[optB88-vdW] Ag2HgBr2I2 (P1): volume per atom = 35.1 Å^3/atom